First-principles data

When Mg<sub>2</sub>Co<sub>2</sub>Ir<sub>2</sub>O<sub>9</sub> [P-3c1, #165] is calculated with PBE+U, the max. atomic spin moment m<sub>s</sub> is 2.440 μB. We ran DFT-PBEsol on BaFe<sub>2</sub>HfO<sub>6</sub> [R3, #146] ((0001) plane strained biaxially by -3.6%) and found that its max. atomic spin moment m<sub>s</sub> is 3.595 μB, its E<sub>strained</sub> − E<sub>unstrained</sub> is 31.47 meV/atom and its average in-plane stress (tensile positive) is -11.81 GPa. We ran TPSS on Pb<sub>2</sub>TiTaO<sub>6</sub> [P4/mmm, #123] (+1% [100] uniaxial strain, lateral dimensions fixed) (remark: doubtful) and found that its max. atomic spin moment m<sub>s</sub> is 0.447 μB. When H4MnO2Br2 [C2/m] (+3% uniaxial strain along [010]) is calculated with hybrid DFT (HSE06) (remark: not the ground state), the max. atomic spin moment m<sub>s</sub> is 4.587 μB. We ran DFT-PBE on YNi<sub>5</sub>Sn [Pnma, #62] and found that its max. atomic spin moment m<sub>s</sub> is 0.000 μB. We ran DFT-PBE on MnGeS<sub>2</sub> [C2/m, #12] ((001) biaxial strain, ε<sub>∥</sub> = -1.5%, ε<sub>⊥</sub> = 0) and found that its max. atomic spin moment m<sub>s</sub> is 4.156 μB, its E<sub>strained</sub> − E<sub>unstrained</sub> is 4.493 meV/atom and its average in-plane stress (tensile positive) is -2.440 GPa. When Sc<sub>2</sub>FeNiO<sub>6</sub> [P2<sub>1</sub>/c, #14] is calculated with DFT (r2SCAN), the max. atomic spin moment m<sub>s</sub> is 3.950 μB. As measured, unstrained MnPd (CuAuI type, P4/mmm) has an ordered moment of 4.4 μB (for Mn, 298 K, neutron diffraction). We ran LAK on L10 MnPd [P4/mmm, #123] (under +3.6% shear between [100] and [001]) and found that its max. atomic spin moment m<sub>s</sub> is 4.115 μB. When HfNbTi<sub>2</sub>O<sub>8</sub> [Cmm2, #35] (under +3% shear between [100] and [001]) is calculated with hybrid DFT (HSE06), the max. atomic spin moment m<sub>s</sub> is 0.544 μB. We ran DFT (r2SCAN) on TlMnGe<sub>2</sub>O<sub>6</sub> [C2/c, #15] and found that its max. atomic spin moment m<sub>s</sub> is 3.810 μB. We ran DFT-PBE on NiBrI [R3m] (+3% biaxial strain in the (0001) plane) and found that its max. atomic spin moment m<sub>s</sub> is 1.265 μB. We ran DFT-PBEsol on SmAsO<sub>4</sub> [I4<sub>1</sub>/a, #88] (ε_[100] = -2.4%, uniaxial) and found that its max. atomic spin moment m<sub>s</sub> is 4.959 μB, its E<sub>strained</sub> − E<sub>unstrained</sub> is 2.324 meV/atom and its uniaxial stress (tension positive) is -2.951 GPa.